With r2SCAN, we obtain for LiMgN (space group P4/nmm) an ε_inf of 5.08, a minimum optical phonon frequency at q = 0 of 230 cm^-1, a max. Gamma-point phonon frequency (incl. LO/TO splitting) of 682 cm^-1, a lowest IR-active phonon frequency of 230 cm^-1 and a static birefringence of 1.13.
With r2SCAN, we obtain for hexagonal LaBr3 (space group P63/m) an ε_inf of 4.20.
With r2SCAN, we obtain for CsNa2AsS4 (space group I-42m) an ε_inf of 3.59.
Calculations on RhScPr2O6 (space group #14) with r2SCAN yield an ε_inf of 5.45, a frequency of the lowest-lying optical mode of 86 cm^-1, a max. Gamma-point phonon frequency (incl. LO/TO splitting) of 682 cm^-1, a refractive index for light polarised along the slowest principal axis of 2.36 and a largest principal Born effective charge of Sc of 4.80 e.
With r2SCAN, we obtain for GaBiO3 (space group #8) an ε_inf of 5.07, a minimum optical phonon frequency at q = 0 of 89 cm^-1 and a mean infrared-active phonon frequency of 112 cm^-1.
With PBEsol+U, we obtain for BeCuF4 (space group #14) an ε_inf of 2.25, a frequency of the lowest-lying optical mode of 49 cm^-1, a max. Gamma-point phonon frequency (incl. LO/TO splitting) of 902 cm^-1, a combined spectral width of the hyperbolic regions of 287 cm^-1 and a lowest IR-active phonon frequency of 70 cm^-1.
Calculations on NbTi2O2N3 (space group #63) with r2SCAN yield an ε_inf of 9.30, a minimum optical phonon frequency at q = 0 of 114 cm^-1, a max. Gamma-point phonon frequency (incl. LO/TO splitting) of 835 cm^-1, a lowest IR-active phonon frequency of 150 cm^-1 and a static birefringence of 4.49.
With HSE06, we obtain for bismuth orthotantalate (space group #13) an ε_inf of 5.35, a minimum optical phonon frequency at q = 0 of 47 cm^-1 and a max. Gamma-point phonon frequency (incl. LO/TO splitting) of 794 cm^-1.
With r2SCAN, we obtain for HgSO4 (space group Pmn21) an ε_inf of 3.58.
With r2SCAN, we obtain for RbTaMoO6 (space group Cc) an ε_inf of 4.32, a frequency of the lowest-lying optical mode of 44 cm^-1, a max. Gamma-point phonon frequency (incl. LO/TO splitting) of 961 cm^-1, a refractive index for light polarised along the slowest principal axis of 2.11 and a largest principal Born effective charge of Mo of 9.51 e.
Calculations on caesium hexafluorotantalate (space group #148) with r2SCAN yield an ε_inf of 2.21.
Calculations on CuBiLi2Cl6 (space group #146) with r2SCAN yield an ε_inf of 3.85.
Calculations on TiMg2SiO6 (space group #146) with r2SCAN yield an ε_inf of 3.79, a minimum optical phonon frequency at q = 0 of 244 cm^-1 and a max. Gamma-point phonon frequency (incl. LO/TO splitting) of 856 cm^-1.
With r2SCAN, we obtain for cesium hexabromobismuthate(III) (space group #15) an ε_inf of 3.28.
Calculations on ScCuS2 (space group #156) with r2SCAN yield an ε_inf of 9.34, a minimum optical phonon frequency at q = 0 of 100 cm^-1 and a max. Gamma-point phonon frequency (incl. LO/TO splitting) of 396 cm^-1.
With r2SCAN, we obtain for PbNa2SCl2 (space group #139) an ε_inf of 5.84, a frequency of the lowest-lying optical mode of 40 cm^-1 and a max. Gamma-point phonon frequency (incl. LO/TO splitting) of 259 cm^-1.
With r2SCAN, we obtain for SrCO3 (space group P63mc) an ε_inf of 2.65, a minimum optical phonon frequency at q = 0 of 110 cm^-1, a max. Gamma-point phonon frequency (incl. LO/TO splitting) of 1578 cm^-1 and a mean infrared-active phonon frequency of 180 cm^-1.
Calculations on pyrochlore lanthanum stannate with r2SCAN yield an ε_inf of 4.19, a minimum optical phonon frequency at q = 0 of 68 cm^-1, a max. Gamma-point phonon frequency (incl. LO/TO splitting) of 686 cm^-1 and a mean infrared-active phonon frequency of 185 cm^-1.
With r2SCAN, we obtain for monoclinic nickel diphosphide an ε_inf of 21.81, a minimum optical phonon frequency at q = 0 of 120 cm^-1 and a max. Gamma-point phonon frequency (incl. LO/TO splitting) of 470 cm^-1.
With r2SCAN, we obtain for NaLiBr2 (space group Pmc21) an ε_inf of 2.43, a minimum optical phonon frequency at q = 0 of 29 cm^-1, a max. Gamma-point phonon frequency (incl. LO/TO splitting) of 358 cm^-1 and a mean infrared-active phonon frequency of 167 cm^-1.
With r2SCAN, we obtain for orthorhombic perovskite sodium magnesium trifluoride an ε_inf of 1.90, a frequency of the lowest-lying optical mode of 100 cm^-1, a max. Gamma-point phonon frequency (incl. LO/TO splitting) of 595 cm^-1 and a reciprocal effective permittivity for polarons (1/ε∞ − 1/ε0) of 0.378.
Calculations on In2Ca3N4 (space group #58) with r2SCAN yield an ε_inf of 6.67, a minimum optical phonon frequency at q = 0 of 53 cm^-1, a max. Gamma-point phonon frequency (incl. LO/TO splitting) of 584 cm^-1 and a mean infrared-active phonon frequency of 72 cm^-1.
Calculations on NaBa(CO3)F (space group P-6m2) with r2SCAN yield an ε_inf of 2.51, a minimum optical phonon frequency at q = 0 of 60 cm^-1, a max. Gamma-point phonon frequency (incl. LO/TO splitting) of 1545 cm^-1 and a mean infrared-active phonon frequency of 106 cm^-1.
With r2SCAN, we obtain for SrZr4As6O24 (space group #148) an ε_inf of 3.06, a minimum optical phonon frequency at q = 0 of 45 cm^-1, a max. Gamma-point phonon frequency (incl. LO/TO splitting) of 1024 cm^-1 and a mean infrared-active phonon frequency of 88 cm^-1.